r2SCAN+rVV10 run on 4H-SiC(0001), with one OH on each top Si atom, F atom (in F5W; bonded to W) of the adsorbed product of the step O-H* + WF6 → O-WF5* + HF, coverage 1.02 per nm² (remark: an idealized termination; the product may have lower forms) finished: bond length F-W = 1.86 Å, height above the adsorbate-free surface's top heavy atom = 3.8 Å